DFT results

TaPd2Al (P4/mmm)
functional: optB88-vdW
D(E) averaged from about 0.4 eV below to about 0.4 eV above EF: 0.612 states/eV per atom

SrCa2Ni3Si6 (#12)
functional: r²SCAN
D(E) averaged from about 0.4 eV below to about 0.4 eV above EF: 0.320 states/eV per atom
highest phonon frequency at q = 0 for the cell used in the calculation: 371.5 cm-1
E_mix (ref. SrNiSi2 and CaNiSi2, both R-3m): 5.447 meV per atom

AgCuGa4 (#123)
functional: r²SCAN
D(E) averaged from about 0.4 eV below to about 0.4 eV above EF: 0.277 states/eV per atom

AgAlTeSe (#6)
functional: GGA-PBEsol
D(E) averaged from about 0.4 eV below to about 0.4 eV above EF: 0.087 states/eV per atom
G_VRH: 15.23 GPa
VRH-averaged elastic modulus E: 41.16 GPa
highest phonon frequency at q = 0 for the cell used in the calculation: 392.1 cm-1
E_mix (ref. AgAlTe2 and AgAlSe2, both Pmn21): 14.96 meV per atom
Voigt-Reuss-Hill Poisson ratio ν_VRH: 0.352

Fe3GaSi2 (#123)
functional: TPSS
D(E) averaged from about 0.4 eV below to about 0.4 eV above EF: 0.609 states/eV per atom

W2TiMoS8 (#25)
functional: HSE03
D(E) averaged from about 0.4 eV below to about 0.4 eV above EF: 0.198 states/eV per atom

HfPt4Se9Te (#156), biaxially strained by +0.8% in the (0001) plane
functional: rVV10
D(E) averaged from about 0.4 eV below to about 0.4 eV above EF: 0.301 states/eV per atom
strain energy: 1.422 meV per atom
mean in-plane stress σ∥ (positive = tensile): 1.117 GPa

CrMoSi4C6 (#156)
functional: AM05
D(E) averaged from about 0.4 eV below to about 0.4 eV above EF: 0.285 states/eV per atom
near-EF spin polarization: 14.34 %
maximum atom-resolved spin moment: 1.838 Bohr magnetons